Calculated properties

non-crystalline SiO<sub>2</sub> carrying 4.1 OH per nm² of surface, C atom (in C4H12N, which has no bond to the surface; bonded to 2 H, N and C; one of 2 alike) of reacted HNEt2 (turned into C4H12N (with H from the slab, with no bond to the surface)), surface coverage 0.69 nm⁻²; PBEsol ΔSCF on r²SCAN+rVV10 geometries (remark: its lab check passed, but had no case like this; one small patch, and a learned potential made the glass; the surface is metastable, as it has a lower form; other products may be lower); carbon 1s ionisation energy referred to the adsorbate-free surface's vacuum level after calibration against a single measured line 292.17 eV